chromia (Cr2O3) (space group Immm), (010) surface, 3.9-Å-thick slab | PBEsol+U (remark: not the ground state) | theoretical band-gap energy 1.19 eV; vs lab value: bulk Cr2O3 (R-3c): band gap 3.3 eV (crystalline)
Mo5Al3(001) slab (space group I4/mcm), 11.1-Å-thick slab | HSE06 | theoretical band-gap energy 0.00 eV